Computed values

| compound | space group | case | functional | result |
|---|---|---|---|---|
| (130) orthorhombic Al$_2$Ni$_3$Ca surface | No. 65 | non-spin-polarized | r²SCAN | surface formation energy 1.49 J m⁻² |
| rhombohedral TiFeBiSrO$_6$ | No. 146 | - | r2SCAN+U+rVV10 | bulk modulus 131 GPa |
| cubic PtV$_7$ | No. 229 | - | r²SCAN | G 57 GPa; Young modulus 156 GPa |
| tetragonal V$_2$SnO$_6$ | No. 136 | - | r2SCAN+rVV10 | average volume per atom 10.5 Å³ per atom |
| hexagonal Cu$_3$Pt$_9$B$_5$ | No. 189 | neutral Cu monovacancy (V$_\text{Cu}$), copper-rich environment | r²SCAN | E$_{form}$ 0.46 eV |
| perovskite lanthanum lutetium oxide | - | - | r2SCAN+U ΔSCF, scaled to measurement | Ce³⁺ 4f→5d_1 excitation energy 3.84 eV; Ce³⁺ 5d → 4f emission band position 3.36 eV |
| (001) tetragonal Mn$_2$BaP$_2$ surface | No. 139 | - | r²SCAN | E$_{vac}$ − E$_{VBM}$ 1.17 eV |
| orthorhombic SnFeLiO$_4$ | No. 74 | - | HSE06 (on a learned potential's structures, which DFT didn't relax again where its forces were small, with any size correction from that potential's own relaxations, and in HSE06's lattice) | HSE06 migration barrier of interstitial Cu along the lowest-energy path 0.444 eV |
| cubic Mn$_3$NiCu$_2$O$_8$ | No. 212 | - | r²SCAN | calculated minimum vertical gap between the valence and conduction bands 0.50 eV |
| monoclinic In$_3$TlS$_5$ | No. 12 | - | r2SCAN+rVV10 | total magnetic moment per atom 0.00 Bohr magnetons per atom |
| (11$\bar{2}$0) hexagonal Pb$_3$Zr$_5$ surface | No. 193 | - | r²SCAN | surface formation energy 1.42 J m⁻² |
| monoclinic NbFeTe$_3$ | No. 11 | - | r²SCAN | calculated minimum vertical gap between the valence and conduction bands 0.22 eV |
| Bi2O2(SO4) | C2/c | - | r2SCAN+rVV10 | calculated density 7.80 g/cm³; formation energy with respect to competing phases -61 meV/atom; atomisation energy per atom 4.32 eV/atom |
| cubic Nb$_8$Co$_8$Sr$_{15}$NaO$_{48}$ | No. 216 | - | r2SCAN+U | average volume per atom 11.7 Å³ per atom |
| orthorhombic GaEr$_3$S$_6$ | No. 36 | - | r²SCAN | G 35 GPa; Young modulus 91 GPa |
| triclinic Mo$_5$CrY$_{36}$O$_{72}$ | No. 2 | - | r²SCAN | enthalpy of formation -3.53 eV/atom |